Calculated properties

Formula & Symmetry & Case & Functional & Remark & Result \\
\hline
IrPb2O3 & Immm & - & DFT (r2SCAN) & - & mean density of states in a window of roughly ±0.2 eV centred on E_F 0.277 states/eV per atom \\
Pb3Sn2Si3 & R3m & - & DFT (LDA) & - & mean density of states in a window of roughly ±0.2 eV centred on E_F 0.443 states/eV per atom \\
Ta4C3Si & Pmm2 & using the Mo4C3Si cell parameters & DFT (r2SCAN) & - & mean density of states in a window of roughly ±0.2 eV centred on E_F 0.604 states/eV per atom \\
PdNiFe2 & Cmmm & - & DFT (r2SCAN) & - & mean density of states in a window of roughly ±0.2 eV centred on E_F 0.608 states/eV per atom; mean magnitude of the group velocity on the Fermi surface 4.836 10⁵ m/s; electron spin polarization in an energy window around E_F -56.84 %; polycrystalline shear modulus in the Voigt-Reuss-Hill approximation 76.24 GPa; Young's modulus (Voigt–Reuss–Hill average) 200.7 GPa; maximum local spin moment 3.118 Bohr magnetons \\
ZrIr2As2 & I4/mmm & - & TPSS & - & mean density of states in a window of roughly ±0.2 eV centred on E_F 0.429 states/eV per atom \\
IrY2Si & Amm2 & - & mBEEF & - & mean density of states in a window of roughly ±0.2 eV centred on E_F 0.646 states/eV per atom; mean magnitude of the group velocity on the Fermi surface 3.266 10⁵ m/s \\
SiSn & R-3m & -1% strain applied along the [0001] axis & hybrid DFT (HSE06) & - & mean density of states in a window of roughly ±0.2 eV centred on E_F 0.098 states/eV per atom \\
Cs2BaPtO4 & I-4m2 & - & DFT (r2SCAN) & - & mean density of states in a window of roughly ±0.2 eV centred on E_F 1.318 states/eV per atom \\
InOsOCl4 & C2/m & - & hybrid DFT (HSE06) & - & mean density of states in a window of roughly ±0.2 eV centred on E_F 0.251 states/eV per atom \\
In2AgAu & Pm & - & HSEsol & - & mean density of states in a window of roughly ±0.2 eV centred on E_F 0.267 states/eV per atom; mean magnitude of the group velocity on the Fermi surface 11.36 10⁵ m/s \\
Sr2CoCu & R3m & - & PBEsol+SOC & - & mean density of states in a window of roughly ±0.2 eV centred on E_F 0.807 states/eV per atom; maximum local spin moment 0.337 Bohr magnetons; largest orbital moment magnitude on any atom 0.052 Bohr magnetons \\
Cu2PtHf & P4/mmm & - & hybrid DFT (HSE06) & - & mean density of states in a window of roughly ±0.2 eV centred on E_F 0.738 states/eV per atom; mean magnitude of the group velocity on the Fermi surface 3.951 10⁵ m/s; polycrystalline shear modulus in the Voigt-Reuss-Hill approximation 28.38 GPa; Young's modulus (Voigt–Reuss–Hill average) 80.11 GPa; elastic stiffness constant C11 206.0 GPa; elastic stiffness constant C12 173.2 GPa \\
Al2Ni & Cmcm & - & DFT (LDA) & - & mean density of states in a window of roughly ±0.2 eV centred on E_F 0.406 states/eV per atom \\
RuMn3 & Pm-3m & - & DFT (LDA) & doubtful & mean density of states in a window of roughly ±0.2 eV centred on E_F 1.478 states/eV per atom; mean magnitude of the group velocity on the Fermi surface 3.565 10⁵ m/s \\
ZrV2C2 & R-3m & - & DFT-PBEsol & - & mean density of states in a window of roughly ±0.2 eV centred on E_F 0.434 states/eV per atom \\
FeIr4 & R-3m & - & PBEsol+SOC & - & mean density of states in a window of roughly ±0.2 eV centred on E_F 1.017 states/eV per atom; maximum local spin moment 2.504 Bohr magnetons; largest orbital moment magnitude on any atom 0.102 Bohr magnetons \\
CrB-type YGe & - & [010]–[100] shear strain: +2.4% & DFT (LDA) & - & mean density of states in a window of roughly ±0.2 eV centred on E_F 0.495 states/eV per atom; mean magnitude of the group velocity on the Fermi surface 4.578 10⁵ m/s; E_strained − E_unstrained 2.162 meV per atom; τ 1.332 GPa \\
W4C3 & Cmmm & on the lattice of V4C3 & DFT (r2SCAN) & - & mean density of states in a window of roughly ±0.2 eV centred on E_F 0.313 states/eV per atom \\
PdSbAs & Pmn2_1 & under biaxial strain of +1.6% in the (001) plane & r2SCAN+SOC & - & mean density of states in a window of roughly ±0.2 eV centred on E_F 0.358 states/eV per atom; E_strained − E_unstrained 6.559 meV per atom; average in-plane normal stress (+ tensile, − compressive) 3.022 GPa \\
Al5Ni4Ta & P4/mmm & - & DFT (LDA) & - & mean density of states in a window of roughly ±0.2 eV centred on E_F 0.377 states/eV per atom \\
Ir2FeTa & I-4m2 & - & DFT (r2SCAN) & not the ground state & mean density of states in a window of roughly ±0.2 eV centred on E_F 0.591 states/eV per atom; mean magnitude of the group velocity on the Fermi surface 3.306 10⁵ m/s; electron spin polarization in an energy window around E_F -26.01 %; maximum local spin moment 3.028 Bohr magnetons \\
ScNbMoGa & P4mm & +0.5% biaxial strain in the (110) plane & HISS & - & mean density of states in a window of roughly ±0.2 eV centred on E_F 0.443 states/eV per atom; mean magnitude of the group velocity on the Fermi surface 4.467 10⁵ m/s; E_strained − E_unstrained 0.125 meV per atom; average in-plane normal stress (+ tensile, − compressive) 0.435 GPa \\
Lu3GaC & Pm-3m & - & PBEsol+SOC & - & mean density of states in a window of roughly ±0.2 eV centred on E_F 0.180 states/eV per atom \\
CdAg & I41/amd & on the lattice of AuAg & hybrid DFT (HSE06) & - & mean density of states in a window of roughly ±0.2 eV centred on E_F 0.256 states/eV per atom; mean magnitude of the group velocity on the Fermi surface 14.24 10⁵ m/s \\